Simulation summary

Formula	Symmetry	Case	Theory	Remark	Voronoi spin population of the atom [electrons]
monoclinic HfO2	P21/c	Ca on Hf's site next to Nb on Hf's site, charge 0, spin 1/2, about C1 symmetry, nucleus: Hf with 7 O at 2.04 to 2.25 Å, 3.79 Å from the atom with the most spin	r²SCAN on HSE06 geometries	this charge is never the stable one	-0.001
4H-silicon carbide	P63mc, no. 186	complex formed by Si-site vanadium and antisite Si on the C sublattice, 4H polytype, charge +2, spin 1/2, on the hexagonal site of C and the hexagonal site of Si, about Cs symmetry, nucleus: V with 4 C at 2.14 to 2.39 Å and 6 Si at 2.17 to 2.64 Å, part of the defect and with the most spin	PBEsol on HSE06 geometries	-	0.733